According to r2SCAN meta-GGA, CoZrTiSi2 [C2/m] has a mean distance from the Ti site to its 10 nearest neighbours of 2.717 Å.